Sr5Pd2Ag2 (space group Cmce) | r2SCAN | nearest-neighbour spacing d(Pd–Pd) 2.81 angstrom | nearest-neighbour bond length d(Sr–Pd) 3.23 angstrom | nearest-neighbour bond length d(Sr–Ag) 3.29 angstrom
monoclinic Na3YPu2S6 (space group C2/m, #12) | r2SCAN shifted to the HSE06 gap | long-wavelength refractive index 2.20 | electronic part of the relative permittivity (ε_el) 4.85 | refractive index at 589 nm 2.32 | Δn (long-wavelength limit) 0.217 | birefringence at 589 nm 0.308 | direct absorption onset at α = 1 μm⁻¹ 2.66 eV